Simulation summary

Task: estimate the AM05 result for As2Ni8P (space group C2/m).
Answer: electronic DOS in a window of about ±0.4 eV centered on the Fermi energy 0.575 states/eV per atom

Q: What does OFR2 give for Ti3TaCo4Al4 (space group Pmm2) (+1% biaxial strain in the (001) plane, other dimensions held)?
A: The electronic DOS in a window of about ±0.4 eV centered on the Fermi energy is 1.014 states/eV per atom.

Q: What does DFT (r2SCAN) give for N3Ta2W (space group P3) ((0001) biaxial strain, ε = -1.5%)?
A: The electronic DOS in a window of about ±0.4 eV centered on the Fermi energy is 0.388 states/eV per atom, the strain energy is 10.90 meV atom⁻¹ and the half-trace of the in-plane stress tensor (compression negative) is -10.07 GPa.

Task: estimate the DFT (LDA) result for AgCoNiSb4 (space group C2/m) ((010) biaxial strain, ε = +0.5%).
Answer: electronic DOS in a window of about ±0.4 eV centered on the Fermi energy 0.577 states/eV per atom

Task: estimate the DFT-PBEsol result for C2Mn5 (space group C2/c).
Answer: electronic DOS in a window of about ±0.4 eV centered on the Fermi energy 1.113 states/eV per atom

Q: What does hybrid DFT (HSE06) give for Co7Cu5 (space group P3m1)?
A: The electronic DOS in a window of about ±0.4 eV centered on the Fermi energy is 0.331 states/eV per atom, the electron spin polarization in an energy window around EF is -34.91 % and the highest spin moment of any atom is 2.107 Bohr magnetons.

Task: estimate the DFT (LDA) result for AlNi12Sb3 (space group P4/mmm) (lattice fixed to that of Ni12AlAs3).
Answer: electronic DOS in a window of about ±0.4 eV centered on the Fermi energy 0.584 states/eV per atom

Q: What does r²SCAN+D3(BJ)-ATM give for Mo2TaTiW2 (space group I4/mmm)?
A: The electronic DOS in a window of about ±0.4 eV centered on the Fermi energy is 0.771 states/eV per atom.

Task: estimate the mTASK result for AsCNbZr (space group P-3m1).
Answer: electronic DOS in a window of about ±0.4 eV centered on the Fermi energy 0.309 states/eV per atom

Task: estimate the DFT (r2SCAN) result for Co5Ti6 (space group Immm) (lattice fixed to that of Co5Al6).
Answer: electronic DOS in a window of about ±0.4 eV centered on the Fermi energy 1.038 states/eV per atom, modulus of rigidity (Hill average) 54.47 GPa, VRH-averaged elastic modulus E 152.5 GPa, ν_VRH 0.400, polycrystalline longitudinal sound velocity 6.705 km/s and speed of sound (shear waves, polycrystal) 2.743 km/s

Task: estimate the DFT-PBEsol result for Ge5Si7C4 (space group Pm) (at 15 GPa).
Answer: electronic DOS in a window of about ±0.4 eV centered on the Fermi energy 0.132 states/eV per atom

Task: estimate the DFT (r2SCAN) result for LaSi2SrZn2 (space group C2/c).
Answer: electronic DOS in a window of about ±0.4 eV centered on the Fermi energy 0.445 states/eV per atom and relative energy E_rel (reference: P-3m1 ordering) 22.78 meV atom⁻¹

Q: What does DFT-PBEsol give for AsRhTh (space group P4/nmm)?
A: The electronic DOS in a window of about ±0.4 eV centered on the Fermi energy is 1.016 states/eV per atom and the relative energy E_rel (reference: F-43m ordering) is 657.8 meV atom⁻¹.

Q: What does DFT-PBEsol give for Al2C4Ti3W3 (space group P3m1)?
A: The electronic DOS in a window of about ±0.4 eV centered on the Fermi energy is 0.380 states/eV per atom.

Q: What does DFT-PBEsol give for Bi2S3SbSc6 (space group C2/m) (lattice fixed to that of Sc6Bi2SbSe3)?
A: The electronic DOS in a window of about ±0.4 eV centered on the Fermi energy is 0.537 states/eV per atom.

Q: What does OFR2 give for Cu3SbS4 (space group Amm2) (Ima2 order) (remark: doubtful: a label or description may not fit the structure that was computed)?
A: The electronic DOS in a window of about ±0.4 eV centered on the Fermi energy is 0.540 states/eV per atom.

Q: What does r²SCAN+D3(BJ) give for MoNb2S8Ti (space group Imm2) (pressurized to 1.5 GPa)?
A: The electronic DOS in a window of about ±0.4 eV centered on the Fermi energy is 0.607 states/eV per atom.

Task: estimate the hybrid DFT (HSE06) result for La2Pt8NiPd (space group P-6m2).
Answer: electronic DOS in a window of about ±0.4 eV centered on the Fermi energy 0.554 states/eV per atom

Task: estimate the DFT-PBEsol result for BNi4Y (space group P6/mmm).
Answer: electronic DOS in a window of about ±0.4 eV centered on the Fermi energy 0.584 states/eV per atom

Task: estimate the r²SCAN+rVV10 result for Cr10ReW (space group P-1) (+3% biaxial strain parallel to (001), zero out-of-plane strain).
Answer: electronic DOS in a window of about ±0.4 eV centered on the Fermi energy 0.799 states/eV per atom, strain energy 42.91 meV atom⁻¹ and half-trace of the in-plane stress tensor (compression negative) 17.84 GPa

Q: What does DFT (r2SCAN) give for HfZrTi2Nb4Ge4 (space group Amm2) (at 4 GPa)?
A: The electronic DOS in a window of about ±0.4 eV centered on the Fermi energy is 0.509 states/eV per atom.

Task: estimate the DFT (r2SCAN) result for Ag2CrFSe2 (space group Pmmn) (NM calculation).
Answer: electronic DOS in a window of about ±0.4 eV centered on the Fermi energy 0.776 states/eV per atom and energy referenced to the state obtained from a ferromagnetic (FM) initial guess 2139 meV per Cr atom

Task: estimate the optPBE-vdW result for PdTi7Ge4 (space group P-3m1).
Answer: electronic DOS in a window of about ±0.4 eV centered on the Fermi energy 0.790 states/eV per atom

Q: What does DFT (LDA) give for Ir3Mn (space group I4/mmm) (120° magnetic spiral)?
A: The electronic DOS in a window of about ±0.4 eV centered on the Fermi energy is 0.955 states/eV per atom and the highest spin moment of any atom is 1.833 Bohr magnetons.

Task: estimate the DFT-PBEsol result for Ni13Pd3 (space group P-6m2) (pressurized to 5 GPa).
Answer: electronic DOS in a window of about ±0.4 eV centered on the Fermi energy 1.550 states/eV per atom, electron spin polarization in an energy window around EF -62.23 % and highest spin moment of any atom 0.708 Bohr magnetons

Task: estimate the DFT (r2SCAN) result for Ga8N3Sb5 (space group P3m1).
Answer: electronic DOS in a window of about ±0.4 eV centered on the Fermi energy 0.167 states/eV per atom

Task: estimate the DFT (r2SCAN) result for CoNi2Si8V (space group R-3m) (pressurized to 6 GPa).
Answer: electronic DOS in a window of about ±0.4 eV centered on the Fermi energy 0.307 states/eV per atom

Q: What does hybrid DFT (HSE06) give for Ag5Al7 (space group Amm2)?
A: The electronic DOS in a window of about ±0.4 eV centered on the Fermi energy is 0.256 states/eV per atom.

Task: estimate the DFT (r2SCAN) result for Cr2HfN5Ti2 (space group R3m) (ordered, space group R3m, 30% unlike pairs) (remark: not the ground state).
Answer: electronic DOS in a window of about ±0.4 eV centered on the Fermi energy 0.296 states/eV per atom, electron spin polarization in an energy window around EF -7.99 % and highest spin moment of any atom 2.560 Bohr magnetons

Q: What does DFT-PBEsol give for Al4Hf4Ir4Mn2NiPt (space group I-42m)?
A: The electronic DOS in a window of about ±0.4 eV centered on the Fermi energy is 0.487 states/eV per atom.

Task: estimate the hybrid DFT (HSE06) result for InLa4Mg3Zn4 (space group Pm).
Answer: electronic DOS in a window of about ±0.4 eV centered on the Fermi energy 0.646 states/eV per atom

Task: estimate the DFT (r2SCAN) result for B2OTi3 (space group C2/m).
Answer: electronic DOS in a window of about ±0.4 eV centered on the Fermi energy 0.257 states/eV per atom, modulus of rigidity (Hill average) 120.1 GPa, VRH-averaged elastic modulus E 300.8 GPa, ν_VRH 0.252, polycrystalline longitudinal sound velocity 8.827 km/s and speed of sound (shear waves, polycrystal) 5.080 km/s